Simulation summary

When orthorhombic CaTiN2 (Pmmn, no. 59) is calculated with a calculation of effective masses (r²SCAN on HSE06's structure, without spin-orbit coupling), the averaged hole mass from the r2SCAN meta-GGA is 0.63 m0, the DOS effective mass of electrons mde is 1.14 m0, the electron effective mass in the lightest direction is 0.21 m0, the splitting between the lowest and next conduction bands at the conduction band minimum is 1.71 eV, the hole density-of-states effective mass is 0.85 m0 and the lowest hole effective mass in any crystal direction is 0.45 m0.
We ran a calculation of effective masses (r²SCAN on HSE06's structure, without spin-orbit coupling) on HgTaO3 (C2/m) and found that its averaged hole mass from the r2SCAN meta-GGA is 1.89 m0, its DOS effective mass of electrons mde is 1.85 m0, its electron effective mass in the lightest direction is 0.69 m0, its largest principal value of the conduction-band effective mass tensor is 3.60 m0, its splitting between the lowest and next conduction bands at the conduction band minimum is 1.08 eV and its hole density-of-states effective mass is 4.95 m0.
We ran a calculation of effective masses (r²SCAN on HSE06's structure, without spin-orbit coupling) on cubic KSrBiZrO6 (F-43m, no. 216) and found that its averaged hole mass from the r2SCAN meta-GGA is 2.05 m0, its DOS effective mass of electrons mde is 0.75 m0, its electron effective mass in the lightest direction is 0.37 m0, its largest principal value of the conduction-band effective mass tensor is 0.37 m0, its splitting between the lowest and next conduction bands at the conduction band minimum is 3.44 eV and its hole density-of-states effective mass is 7.06 m0.
When trigonal MgGa3N3 (P3m1, no. 156) is calculated with a calculation of effective masses (r²SCAN on HSE06's structure, without spin-orbit coupling), the averaged hole mass from the r2SCAN meta-GGA is 0.55 m0, the DOS effective mass of electrons mde is 0.19 m0, the electron effective mass in the lightest direction is 0.15 m0, the largest principal value of the conduction-band effective mass tensor is 0.23 m0, the splitting between the lowest and next conduction bands at the conduction band minimum is 2.05 eV and the hole density-of-states effective mass is 2.02 m0.
We ran a calculation of effective masses (r²SCAN on HSE06's structure, without spin-orbit coupling) on K2BaSbH (P4/mmm) and found that its averaged hole mass from the r2SCAN meta-GGA is 0.38 m0, its DOS effective mass of electrons mde is 0.72 m0, its electron effective mass in the lightest direction is 0.42 m0, its largest principal value of the conduction-band effective mass tensor is 0.45 m0, its splitting between the lowest and next conduction bands at the conduction band minimum is 0.00 eV and its hole density-of-states effective mass is 0.99 m0.
We ran a calculation of effective masses (r²SCAN on HSE06's structure, without spin-orbit coupling) on rhombohedral MgSn2WO6 (R3m, no. 160) and found that its averaged hole mass from the r2SCAN meta-GGA is 0.92 m0, its DOS effective mass of electrons mde is 3.23 m0, its electron effective mass in the lightest direction is 1.62 m0, its largest principal value of the conduction-band effective mass tensor is 2.20 m0, its splitting between the lowest and next conduction bands at the conduction band minimum is 0.00 eV and its hole density-of-states effective mass is 3.02 m0.
When monoclinic KBiO2 (C2/c, no. 15) is calculated with a calculation of effective masses (r²SCAN on HSE06's structure, without spin-orbit coupling), the averaged hole mass from the r2SCAN meta-GGA is 1.50 m0, the DOS effective mass of electrons mde is 0.77 m0, the electron effective mass in the lightest direction is 0.51 m0, the largest principal value of the conduction-band effective mass tensor is 1.56 m0, the splitting between the lowest and next conduction bands at the conduction band minimum is 1.62 eV and the hole density-of-states effective mass is 1.95 m0.
When trigonal Pb2ScSbO6 (P312, no. 149) is calculated with a calculation of effective masses (r²SCAN on HSE06's structure, without spin-orbit coupling), the averaged hole mass from the r2SCAN meta-GGA is 1.24 m0, the DOS effective mass of electrons mde is 0.59 m0, the electron effective mass in the lightest direction is 0.51 m0, the largest principal value of the conduction-band effective mass tensor is 0.67 m0, the splitting between the lowest and next conduction bands at the conduction band minimum is 1.56 eV and the hole density-of-states effective mass is 1.20 m0.
When SrS2 (I4/mcm) is calculated with a calculation of effective masses (r²SCAN on HSE06+D3's structure, without spin-orbit coupling), the averaged hole mass from the r2SCAN meta-GGA is 0.52 m0, the DOS effective mass of electrons mde is 2.14 m0, the electron effective mass in the lightest direction is 0.45 m0, the largest principal value of the conduction-band effective mass tensor is 1.77 m0, the splitting between the lowest and next conduction bands at the conduction band minimum is 0.64 eV and the hole density-of-states effective mass is 0.66 m0.
We ran r2SCAN on orthorhombic TlAuO2 (Cmcm, no. 63) and found that its averaged hole mass from the r2SCAN meta-GGA is 1.42 m0, its DOS effective mass of electrons mde is 3.80 m0, its electron effective mass in the lightest direction is 0.91 m0, its largest principal value of the conduction-band effective mass tensor is 3.95 m0, its splitting between the lowest and next conduction bands at the conduction band minimum is 0.39 eV and its hole density-of-states effective mass is 4.00 m0.
When Li3CuS2 (Ibam) is calculated with a calculation of effective masses (r²SCAN on HSE06's structure, without spin-orbit coupling), the averaged hole mass from the r2SCAN meta-GGA is 1.04 m0, the DOS effective mass of electrons mde is 0.54 m0, the electron effective mass in the lightest direction is 0.37 m0, the largest principal value of the conduction-band effective mass tensor is 0.41 m0, the splitting between the lowest and next conduction bands at the conduction band minimum is 0.92 eV and the hole density-of-states effective mass is 1.13 m0.
We ran a calculation of effective masses (r²SCAN on HSE06's structure, without spin-orbit coupling) on trigonal PbAs2O6 (P-31m, no. 162) and found that its averaged hole mass from the r2SCAN meta-GGA is 0.65 m0, its DOS effective mass of electrons mde is 0.38 m0, its electron effective mass in the lightest direction is 0.37 m0, its largest principal value of the conduction-band effective mass tensor is 0.43 m0, its splitting between the lowest and next conduction bands at the conduction band minimum is 2.35 eV and its hole density-of-states effective mass is 1.11 m0.